Computed values

Within rVV10, copper(I) telluride (Cu2Te) in C2/m is found to have a V/N of 20 Å³ per atom.